Computed values

rutile SnO2 in P42/mnm, Tc on Sn's site, charge +1, spin 1, about C2h symmetry, nucleus: Tc with 6 O at 1.94 to 1.99 Å, part of the defect and with the most spin
functional: PBEsol on HSE06 geometries
remark: not checked against measurements
quadrupole coupling constant C_Q of ⁹⁹Tc: 45.7 MHz

w-aluminum nitride, technetium incorporated on the aluminum sublattice, charge +1, spin 1/2, about Cs symmetry, nucleus: Tc with 4 N at 1.90 to 2.07 Å, part of the defect and with the most spin
functional: DD-PBE0 on HSE06 geometries
remark: not checked against measurements
quadrupole coupling constant C_Q of ⁹⁹Tc: -44.9 MHz

alpha-alumina in R3̄c, technetium incorporated on the aluminum sublattice, charge 0, spin 1, about C1 symmetry, nucleus: Tc with 6 O at 2.00 to 2.06 Å, part of the defect and with the most spin
functional: r2SCAN on HSE06 geometries
remark: not checked against measurements
quadrupole coupling constant C_Q of ⁹⁹Tc: -55.9 MHz

rutile titanium dioxide, technetium incorporated on the titanium sublattice, charge +1, spin 1, about C2 symmetry, nucleus: Tc with 6 O at 1.85 to 2.04 Å, part of the defect and with the most spin
functional: r2SCAN on HSE06 geometries
remark: not checked against measurements
quadrupole coupling constant C_Q of ⁹⁹Tc: 27.5 MHz

wurtzite gallium nitride, technetium incorporated on the gallium sublattice, charge +2, spin 1, about C3v symmetry, nucleus: Tc with 4 N at 1.90 to 1.92 Å, part of the defect and with the most spin
functional: PBEsol on HSE06 geometries
remark: not checked against measurements
quadrupole coupling constant C_Q of ⁹⁹Tc: -3.46 MHz